triclinic Li3BP2O8 (P-1) was studied in DFT (r2SCAN), where its m*_DOS (electrons) equals 0.62 m_e, its effective density of states for electrons at T = 300 K equals 1.2e+19 cm⁻³, its ΔE to next CB equals 1.74 eV, its hole effective mass equals 8.9 m_e, its hole DOS mass mdh equals 9.2 m_e and its effective DOS Nv (T = 300 K) equals 6.9e+20 cm⁻³.
Within r2SCAN+rVV10, orthorhombic CsHo2Ag3Te5 (Cmcm) is found to have a m*_DOS (electrons) of 0.81 m_e, an effective density of states for electrons at T = 300 K of 1.8e+19 cm⁻³, a ΔE to next CB of 0.00 eV, a hole effective mass of 0.38 m_e, a hole DOS mass mdh of 0.49 m_e and an effective DOS Nv (T = 300 K) of 8.6e+18 cm⁻³.
orthorhombic IrGeP (Pmn21) was studied in DFT (r2SCAN), where its m*_DOS (electrons) equals 1.7 m_e, its effective density of states for electrons at T = 300 K equals 5.8e+19 cm⁻³, its ΔE to next CB equals 0.50 eV, its hole effective mass equals 0.21 m_e, its hole DOS mass mdh equals 0.41 m_e and its effective DOS Nv (T = 300 K) equals 6.5e+18 cm⁻³.
triclinic C12H28O4P2S4 (P-1) was studied in r2SCAN+rVV10, where its m*_DOS (electrons) equals 17 m_e, its effective density of states for electrons at T = 300 K equals 1.7e+21 cm⁻³, its ΔE to next CB equals 1.21 eV, its hole DOS mass mdh equals 20 m_e, its effective DOS Nv (T = 300 K) equals 2.2e+21 cm⁻³ and its energy offset between the first and second valence bands equals 0.36 eV.
Within r2SCAN+rVV10, monoclinic Cs6H5F (C2/m) is found to have a m*_DOS (electrons) of 1.3 m_e, an effective density of states for electrons at T = 300 K of 3.8e+19 cm⁻³, a ΔE to next CB of 0.50 eV, a hole effective mass of 1.2 m_e, a hole DOS mass mdh of 2.3 m_e and an effective DOS Nv (T = 300 K) of 8.9e+19 cm⁻³.
K2HfTeSe2 (Cmcm) was studied in r2SCAN+rVV10, where its m*_DOS (electrons) equals 1.1 m_e, its effective density of states for electrons at T = 300 K equals 2.9e+19 cm⁻³, its ΔE to next CB equals 0.82 eV, its hole effective mass equals 0.73 m_e, its hole DOS mass mdh equals 1.0 m_e and its effective DOS Nv (T = 300 K) equals 2.5e+19 cm⁻³.
cubic Fr2CaSnCl6 (Fm-3m) was studied in r2SCAN+rVV10, where its m*_DOS (electrons) equals 1.9 m_e, its effective density of states for electrons at T = 300 K equals 6.5e+19 cm⁻³, its ΔE to next CB equals 0.30 eV, its hole effective mass equals 1.4 m_e, its hole DOS mass mdh equals 3.5 m_e and its effective DOS Nv (T = 300 K) equals 1.7e+20 cm⁻³.
Within DFT (r2SCAN), NdMoReO8 (P21/c) is found to have a m*_DOS (electrons) of 3.6 m_e, an effective density of states for electrons at T = 300 K of 1.7e+20 cm⁻³, a ΔE to next CB of 0.00 eV, a hole DOS mass mdh of 24 m_e, an effective DOS Nv (T = 300 K) of 3e+21 cm⁻³ and an energy offset between the first and second valence bands of 0.00 eV.
Within DFT (r2SCAN), Na4Si2S5 (P-1) is found to have a m*_DOS (electrons) of 1.0 m_e, an effective density of states for electrons at T = 300 K of 2.6e+19 cm⁻³, a ΔE to next CB of 0.24 eV, a hole effective mass of 2.3 m_e, a hole DOS mass mdh of 4.7 m_e and an effective DOS Nv (T = 300 K) of 2.5e+20 cm⁻³.
monoclinic TlAuPaTe3 (P21/m) was studied in r2SCAN+rVV10, where its m*_DOS (electrons) equals 5.9 m_e, its effective density of states for electrons at T = 300 K equals 3.6e+20 cm⁻³, its energy of the next same-spin conduction band above the lowest conduction band equals 0.00 eV, its hole effective mass equals 31 m_e, its hole DOS mass mdh equals 15 m_e and its effective DOS Nv (T = 300 K) equals 1.4e+21 cm⁻³.
orthorhombic MgFeInO4 (Imma) was studied in r2SCAN+U, where its m*_DOS (electrons) equals 11 m_e, its effective density of states for electrons at T = 300 K equals 9.2e+20 cm⁻³, its energy of the next same-spin conduction band above the lowest conduction band equals 0.00 eV, its hole effective mass equals 1.8 m_e, its hole DOS mass mdh equals 3.2 m_e and its effective DOS Nv (T = 300 K) equals 1.5e+20 cm⁻³.
monoclinic Rb2PbZn2Se4 (C2/m) was studied in r2SCAN+rVV10, where its m*_DOS (electrons) equals 0.88 m_e, its effective density of states for electrons at T = 300 K equals 2.1e+19 cm⁻³, its ΔE to next CB equals 0.19 eV, its hole effective mass equals 0.97 m_e, its hole DOS mass mdh equals 2.8 m_e and its effective DOS Nv (T = 300 K) equals 1.2e+20 cm⁻³.
rhombohedral La3BiO6 (R-3) was studied in DFT (r2SCAN), where its m*_DOS (electrons) equals 4.9 m_e, its effective density of states for electrons at T = 300 K equals 2.7e+20 cm⁻³, its ΔE to next CB equals 0.30 eV, its hole effective mass equals 3.3 m_e, its hole DOS mass mdh equals 5.8 m_e and its effective DOS Nv (T = 300 K) equals 3.5e+20 cm⁻³.
Within DFT (r2SCAN), Ba5PuN4H2 (Amm2) is found to have a m*_DOS (electrons) of 2.3 m_e, an effective density of states for electrons at T = 300 K of 8.9e+19 cm⁻³, an energy of the next same-spin conduction band above the lowest conduction band of 0.10 eV, an exchange splitting between the conduction band minima of the two spin channels of 0.03 eV, a hole effective mass of 4.1 m_e and a hole DOS mass mdh of 4.5 m_e.
Within DFT (r2SCAN), cubic Li3Bi (Fm-3m) is found to have a m*_DOS (electrons) of 0.76 m_e, an effective density of states for electrons at T = 300 K of 1.7e+19 cm⁻³, a ΔE to next CB of 2.46 eV, a hole effective mass of 0.29 m_e, a hole DOS mass mdh of 2.5 m_e and an effective DOS Nv (T = 300 K) of 9.6e+19 cm⁻³.
trigonal AgCoRhF6 (P312) was studied in r2SCAN+U, where its m*_DOS (electrons) equals 8.0 m_e, its effective density of states for electrons at T = 300 K equals 5.7e+20 cm⁻³, its energy of the next same-spin conduction band above the lowest conduction band equals 0.03 eV, its exchange splitting between the conduction band minima of the two spin channels equals 0.01 eV, its hole effective mass equals 4.5 m_e and its hole DOS mass mdh equals 4.9 m_e.
tetragonal Ba4Sn3O10 (I4/mmm) was studied in DFT (r2SCAN), where its m*_DOS (electrons) equals 0.37 m_e, its effective density of states for electrons at T = 300 K equals 5.6e+18 cm⁻³, its ΔE to next CB equals 1.27 eV, its hole effective mass equals 4.2 m_e, its hole DOS mass mdh equals 8.1 m_e and its effective DOS Nv (T = 300 K) equals 5.8e+20 cm⁻³.
Within r2SCAN+rVV10, Zn2TcBr8 (C2/m) is found to have a m*_DOS (electrons) of 11 m_e, an effective density of states for electrons at T = 300 K of 9.4e+20 cm⁻³, an energy of the next same-spin conduction band above the lowest conduction band of 0.04 eV, a hole effective mass of 2.4 m_e, a hole DOS mass mdh of 4.0 m_e and an effective DOS Nv (T = 300 K) of 2e+20 cm⁻³.
KAg3Te2 (C2/m) was studied in r2SCAN+rVV10, where its m*_DOS (electrons) equals 0.17 m_e, its effective density of states for electrons at T = 300 K equals 1.8e+18 cm⁻³, its ΔE to next CB equals 0.66 eV, its hole effective mass equals 0.52 m_e, its hole DOS mass mdh equals 1.6 m_e and its effective DOS Nv (T = 300 K) equals 5.1e+19 cm⁻³.
Within DFT (r2SCAN), monoclinic Cs2HAsO4·2H2O (P21/c) is found to have a m*_DOS (electrons) of 0.49 m_e, an effective density of states for electrons at T = 300 K of 8.7e+18 cm⁻³, a ΔE to next CB of 0.57 eV, a hole effective mass of 40 m_e, a hole DOS mass mdh of 17 m_e and an effective DOS Nv (T = 300 K) of 1.7e+21 cm⁻³.
Within r2SCAN+rVV10, triclinic C18H26CuN4O4 (P-1) is found to have a m*_DOS (electrons) of 9.7 m_e, an effective density of states for electrons at T = 300 K of 7.6e+20 cm⁻³, an energy of the next same-spin conduction band above the lowest conduction band of 1.41 eV, an exchange splitting between the conduction band minima of the two spin channels of 1.42 eV, a hole effective mass of 25 m_e and a hole DOS mass mdh of 9.0 m_e.
orthorhombic BiFe(SeO3)3 (P212121) was studied in r2SCAN+U, where its m*_DOS (electrons) equals 16 m_e, its effective density of states for electrons at T = 300 K equals 1.7e+21 cm⁻³, its energy of the next same-spin conduction band above the lowest conduction band equals 0.00 eV, its hole effective mass equals 8.6 m_e, its hole DOS mass mdh equals 9.3 m_e and its effective DOS Nv (T = 300 K) equals 7.1e+20 cm⁻³.
Within r2SCAN+rVV10, cubic LiAlCr4Te8 (F-43m) is found to have a m*_DOS (electrons) of 0.53 m_e, an effective density of states for electrons at T = 300 K of 9.7e+18 cm⁻³, an energy of the next same-spin conduction band above the lowest conduction band of 0.00 eV, an exchange splitting between the conduction band minima of the two spin channels of 0.02 eV, a hole effective mass of 1.1 m_e and a hole DOS mass mdh of 1.5 m_e.
Within r2SCAN+rVV10, Rb3UPu2Te6 (C2/m) is found to have a m*_DOS (electrons) of 6.5 m_e, an effective density of states for electrons at T = 300 K of 4.1e+20 cm⁻³, an energy of the next same-spin conduction band above the lowest conduction band of 0.01 eV, an exchange splitting between the conduction band minima of the two spin channels of 1.00 eV, a hole effective mass of 3.4 m_e and a hole DOS mass mdh of 2.8 m_e.